NF3 adsorbed on hydroxylated monoclinic HfO2(001), with 7.6 bridging OH per nm², coverage 0.95 per nm², intact / r²SCAN+rVV10 (remark: at best metastable, as a reacted form is lower in r2SCAN+rVV10) / min. d(N–Hf), adsorbate N to surface Hf 2.81 Å / shortest donor-H-to-acceptor distance in O-H···F hydrogen bonds from the surface 2.12 Å / largest adsorption-induced change in F-N bond length -0.022 Å